At the rev-vdW-DF2 level, gaseous CuC4F3H2N2, the monomer of Cu3(C4H2F3N2)3 (C4H2F3N2 has SMILES FC(F)(F)c1cc[n-]n1) (from the crystal with space group P21/c, 8 formula units per primitive cell) shows a dipole moment of 7.56 D. According to hybrid DFT (HSE06), the Zr–Hf complex (Zr(Y)–Hf(Y)) in cubic yttrium sesquioxide (space group Ia-3, cubic) (charge +1, spin 1/2, on the Y site with 6 O at a mean 2.28 Å and the Y site with 6 O at a mean 2.28 Å, about C1 symmetry, nucleus: Y with 6 O at 2.23 to 2.44 Å, 3.82 Å from the atom with the most spin) (remark: hardly checked against measurements for such a metal; the isotropic part lacks core polarization) has an isotropic ⁸⁹Y hyperfine coupling a of -20.0 MHz and an axial ⁸⁹Y hyperfine coupling b (A∥ = a + 2b) of -2.61 MHz. At the DFT (r2SCAN) level, Li diffusion via vacancies in cubic OsAl (space group Pm-3m, cubic) (on Al's site, paired with a vacancy of Al) (remark: this method missed its lab check; a lower, disordered structure isn't counted; a lower path may be missing) shows an activation energy of diffusion at a fixed vacancy concentration of 3.11 eV. At the DFT (r2SCAN) level, an In atom (bonded to 5 O; to 6 O without the defect; 2.49 Å from the defect) at an O vacancy (charge 0; the missing O was bonded to 3 In and 1 Zn; nearest metals In at 2.0 Å, In at 2.2 Å, In at 2.5 Å, Zn at 3.3 Å and In at 3.5 Å) in amorphous ternary oxide containing indium and zinc in a mole ratio of 5 to 1 (remark: such values missed their lab check, which had only other elements; a learned potential made the glass; it may ionize in a larger cell) shows a quadrupole coupling C_Q of ¹¹⁵In of -272 MHz and a field-gradient asymmetry η of 0.44. At the optB88-vdW//rev-vdW-DF2 level, SiH3Cl on Co/Si-terminated CoSi(100) with 4.3 preadsorbed PF3 per nm² (1.17 nm² cell) (remark: the same calculation in rev-vdW-DF2 missed its lab check on clean surfaces; it may split as it lands) shows an adsorption energy (negative if bound) of -1.10 eV and a change in adsorption energy from the clean surface (positive if weaker) of 0.40 eV. According to r2SCAN-D4//ωB97X-D3(BJ), the post-reaction complex of the ligand exchange WBr5 + AlCl3 → WBr4Cl + AlBrCl2 in the gas phase (doublet) (remark: not checked against measurements; strong spin-orbit coupling is left out) has an enthalpy at 298 K relative to the separated reactants of -93.6 kJ/mol. According to DFT (r2SCAN), Be on the Si site (Be(Si)) in orthorhombic zirconium disilicide (space group Cmcm, orthorhombic) (the lowest of the inequivalent sites) (remark: not checked against measurements) has a solution energy (against bulk Be and bulk Si) of -0.05 eV. At the RPBE on r2SCAN geometries level, K dissolved in cubic ScAl (space group Pm-3m, cubic) (rich limits set by the pure elements or spontaneous vacancies, ignoring other compounds) (remark: the same calculation in r2SCAN missed its lab check; this route is in doubt) shows an equilibrium activation energy of diffusion by Al vacancies, from its most stable site (Sc-rich) of 2.89 eV and an equilibrium activation energy of diffusion by Al vacancies, from its most stable site (Al-rich) of 5.48 eV.